According to PET-OMat-S (machine-learned potential), GaNiPtSc [P63mc, #186] has an arithmetic mean of the Voigt and Reuss shear moduli of 44.41 GPa, a polycrystalline Young's modulus (Hill) of 119.3 GPa, an elastic modulus C11 of 196.2 GPa, an elastic modulus C12 of 104.2 GPa, an elastic modulus C13 of 88.61 GPa and an elastic modulus C33 of 184.9 GPa. At the r²SCAN+rVV10 level, C6H12N2O4Sn [C2/c, #15] shows an arithmetic mean of the Voigt and Reuss shear moduli of 4.10 GPa, a polycrystalline Young's modulus (Hill) of 10.86 GPa and a ν (Hill average) of 0.324. At the MACE-MPA-0 (machine-learned potential) level, Ru4Ta [I4/m, #87] shows an arithmetic mean of the Voigt and Reuss shear moduli of 116.7 GPa, a polycrystalline Young's modulus (Hill) of 305.1 GPa, an elastic modulus C11 of 402.0 GPa, an elastic modulus C12 of 202.7 GPa, an elastic modulus C13 of 198.1 GPa and an elastic modulus C33 of 374.5 GPa. At the PET-OMat-S (machine-learned potential) level, AlGa4CuTe8 [P-42m, #111] shows an arithmetic mean of the Voigt and Reuss shear moduli of 17.74 GPa, a polycrystalline Young's modulus (Hill) of 44.20 GPa, an elastic modulus C11 of 44.36 GPa, an elastic modulus C12 of 22.84 GPa, an elastic modulus C13 of 20.76 GPa and an elastic modulus C33 of 43.23 GPa. According to HSE06, FeIn2BiO6 [R3, #146] (remark: not the ground state) has an arithmetic mean of the Voigt and Reuss shear moduli of 58.66 GPa, a polycrystalline Young's modulus (Hill) of 157.7 GPa, an elastic modulus C11 of 279.9 GPa, an elastic modulus C12 of 153.3 GPa, an elastic modulus C13 of 121.1 GPa and an elastic modulus C33 of 202.6 GPa. At the r2SCAN level, AuSb3O6 [P2/m, #10] (at the lattice parameters of AuBi3O6) shows an arithmetic mean of the Voigt and Reuss shear moduli of 22.48 GPa, a polycrystalline Young's modulus (Hill) of 61.10 GPa, a ν (Hill average) of 0.359, a longitudinal wave speed cL in a polycrystal of 3.804 km/s and a transverse sound velocity vt of the polycrystalline aggregate of 1.785 km/s. At the MACE-MPA-0 (machine-learned potential) level, GaNi2Sc [Cmcm, #63] shows an arithmetic mean of the Voigt and Reuss shear moduli of 43.26 GPa, a polycrystalline Young's modulus (Hill) of 115.3 GPa, a ν (Hill average) of 0.333, a longitudinal wave speed cL in a polycrystal of 5.120 km/s, a transverse sound velocity vt of the polycrystalline aggregate of 2.564 km/s and a Debye temperature from elastic constants of 350.0 K. At the PET-OMat-S (machine-learned potential) level, Rh2MoTaTi2 [P4mm, #99] shows an arithmetic mean of the Voigt and Reuss shear moduli of 41.12 GPa, a polycrystalline Young's modulus (Hill) of 114.1 GPa, an elastic modulus C11 of 200.9 GPa, an elastic modulus C12 of 137.2 GPa, an elastic modulus C13 of 154.7 GPa and an elastic modulus C33 of 245.1 GPa.